Computed values

Compound	Case	Method	Remark	Result
bulk SiGe (F-43m) in which 0.926% of the germanium sites are occupied by aluminum (impurity density 2.2×10²⁰ cm⁻³)	non-SOC calculation, ordered alloy host at its undoped r2SCAN lattice constants, periodic neutral impurity array	DFT-r2SCAN	not checked against measurements	rigid-band EV − EF of the undoped host at the same hole density 0.137 eV; Fermi-level DOS of the undoped crystal in the rigid-band approximation (RBA) at the same hole density p 2.5e+21 per eV per cm³
amorphous In-Ga-Zn oxide (In:Ga:Zn = 4:2:3)	Zn atom (neighbours O at 2.00, 2.02, 2.03 and 2.47 Å; H at 1.66 Å; nearest metal Zn at 3.00 Å; 1.66 Å from the defect) at interstitial H (charge -1; as H on metal; nearest metals Zn at 1.7 Å, In at 2.0 Å, Zn at 2.4 Å, Ga at 3.2 Å and In at 3.2 Å)	LAK on r²SCAN geometries	such values missed their lab check; a learned potential made the glass; usually not the lowest form at this charge	nuclear quadrupole coupling constant C_Q of ⁶⁷Zn 9.5 MHz; EFG asymmetry parameter η 0.75
clean RuAl(110)	Zn atom (in CH3Zn; bonded to C, and to 2 Ru of the surface) of reacted ZnMe2 (split into CH3Zn (on Ru) and CH3 (on Al and Ru)), at a coverage of 1.00/nm²	r²SCAN ΔSCF on r²SCAN+rVV10 geometries	its lab check passed, but had no case like this; its calibration, in a metal, may not carry over; other products may be lower	zinc 2p3/2 electron binding energy below the Fermi level after calibration against a single experimental peak 1020.84 eV
AlMe2(OiPr) adsorbed on bare Ti(0001)	molecular adsorbate, areal density 0.84 nm⁻²	vdW-DF2	the same calculation in r2SCAN+rVV10 missed its lab check; counts from the monomer, though the vapour can be largely dimers; at best metastable, as a reacted form is lower in r2SCAN+rVV10	adsorbate binding energy Eb (more negative = stronger binding) -2.08 eV
(0001) face of graphite	one impact of a neutral 14 eV Ar atom, incident angle 60° (0° = normal), undeflected path 1.62 Å from one C and 0.99 Å from a second, both in the top layer, sample at 0 K, depths referenced to the topmost host atom, negative outward	r²SCAN molecular dynamics	one trajectory, not a mean	Ek(projectile) at t = 1.3 fs 14.03 eV; Ek(projectile) at t = 9.2 fs 13.99 eV; Ek(projectile) at t = 17.1 fs 13.85 eV; Ek(projectile) at t = 25.1 fs 13.37 eV; Ek(projectile) at t = 33.3 fs 12.20 eV; Ek(projectile) at t = 42 fs 10.74 eV
the gas-phase ligand exchange Rh(hfac)(CO)2 + Al(CH3)3 → Rh(CH3)(CO)2 + Al(hfac)(CH3)2	hfac: hexafluoroacetylacetonate	PW6B95-D3(BJ)//ωB97X-D3(BJ)	not checked against measurements	molar reaction enthalpy ΔrH at T = 298 K -37.7 kJ/mol
aqueous cleavage of the Si-N bond of Si(OH)3-NHSiH3 (a cluster model of silicon nitride) by H2O2 (keeping its O-O bond)	3 additional explicit water molecules, 1 M etchant, associative mechanism	LC-ωPBE-D3(BJ)/SMD//B3LYP-D4	this method missed its lab check; the change with temperature is unreliable; ωB97M-V's Si-N barriers are far below those from measured etch rates	log10 k (Eyring, per bond, k in s⁻¹, 80 °C, 1 M etchant) -2.2
nonpolar layered hexagonal AlN with its layers kept flat and 33.3% of its cation sites taken by Sc in unbroken chains along c	supercell of Al32Sc16N48, σij = 0 for all components	DFT (LDA)	not checked against measurements	relative energy with respect to the wurtzite phase 62.2 meV per formula unit
a single Ir adatom on α-cristobalite SiO2(101) with 4.9 Si-CH3 per nm²	unreacted with the surface	DFT-PBEsol	the same calculation in r2SCAN+rVV10 missed its lab check; rests on an intact structure that is metastable against reacting with the surface	adsorption energy relative to the isolated gas-phase atom (positive = exothermic) 0.54 eV
the gas-phase dissociative electron attachment e⁻ + Ge2H6 → GeH3⁻ + GeH3	-	B2GP-PLYP-D3(BJ)//ωB97X-D3(BJ)	not checked against measurements	thermodynamic threshold energy at 0 K 1.49 eV
gas-phase reaction Ti(iBu)Cl3 → TiHCl3 + Me2C=CH2	-	ωB97M-V//PBE0-D3(BJ)	not checked against measurements; the saddle lies below the separated products	ΔH^‡(298 K), single step 110.2 kJ/mol; Δ‡G (one step, 298 K, 1 bar) 113 kJ/mol; Δ‡G (one step, 500 K, 1 bar) 114 kJ/mol; Δ‡G (one step, 700 K, 1 bar) 115 kJ/mol
CH3O adlayer on the Al/Co-terminated CoAl(110) surface	surface cell area 0.91 nm²	RPBE//rev-vdW-DF2	not checked against measurements; the surface itself rearranges; may include the slab's own magnetism	Ē_f per adsorbate (θ = 11.0 nm⁻², zero of energy: CH4(g), H2O(g), H2(g)) 1.56 eV
electron-impact dissociative attachment of HfHCl2 gas forming HfHCl and Cl⁻	-	ωB97M-V//ωB97X-D3(BJ)	not checked against measurements; spin-contaminated	thermodynamic threshold energy at 0 K 1.72 eV
gaseous VI2	name: vanadium diiodide	CCSD(T)//ωB97X-D3(BJ)	not checked against measurements	adiabatic electron affinity 1.96 eV
the reaction N2H4* + Cl* → NH2NH* + HCl* on Mo(110) precovered with 8.9 Cl per nm²	1.12 nm² cell	RPBE//rev-vdW-DF2	the barrier may be too high, as the path starts above the reactants' lowest state; the layer rearranges into a higher form than its reference, and a lower one may exist; it binds differently on the clean surface; the clean surface's value is doubtful	change in apparent activation energy relative to the clean surface, both measured from the gas phase 1.95 eV
the aqueous cleavage of the Si-O bond of SiF3-OGe(OH)3 (a cluster model of SiGe's oxide) by HF2⁻	3 further explicit waters, etchant at 1 mol/L, associative path	r²SCAN-D4/SMD//B3LYP-D4	this method missed its lab check	relative Gibbs energy of the pre-reactive complex (25 °C, separated reactants as zero) -3.7 kJ/mol; relative Gibbs energy of intermediate 1 (adduct, 25 °C, separated reactants = 0) -41.8 kJ/mol; ΔG(isolated reactants → TS2) at 25 °C (Si-F formation and 4 H transfers in TS2) -15.6 kJ/mol; ΔG(separated reactants → adduct Int2) at 25 °C -56.1 kJ/mol; ΔG(TS3, Si–O cleavage) vs. separated reactants at 25 °C -35.0 kJ/mol; G(product complex) − G(separated reactants) at 25 °C -60.0 kJ/mol